Calculated properties

Calculations on TiCoAg (No. 107) with HSE06 yield a shear modulus (Hill average) of 64.93 GPa, a Young's modulus (Hill average) of 169.6 GPa, an elastic constant C11 of 214.4 GPa, an elastic constant C12 of 147.5 GPa, an elastic constant C13 of 108.3 GPa and an elastic constant C33 of 175.6 GPa.
With EAM (force field), we obtain for ZrCuAg (No. 129) a shear modulus (Hill average) of 25.59 GPa, a Young's modulus (Hill average) of 70.06 GPa, an elastic constant C11 of 97.44 GPa, an elastic constant C12 of 88.86 GPa, an elastic constant C13 of 78.58 GPa and an elastic constant C33 of 116.5 GPa.